DFT results

At the DD-PBE0 on HSE06 geometries level, N on O's site next to Nb on Hf's site in monoclinic HfO2 (P21/c) (charge -1, spin 1/2, on the O site with 4 Hf at a mean 2.20 Å, about C1 symmetry, nucleus: Hf with 7 O at 2.05 to 2.25 Å, 3.44 Å from the atom with the most spin) (remark: hardly checked against measurements for such a metal; the isotropic part lacks core polarization) shows a ¹⁷⁷Hf Fermi contact hyperfine interaction of 14.1 MHz and a dipolar ¹⁷⁷Hf hyperfine coupling constant T (A∥ = a_iso + 2T) of -0.30 MHz.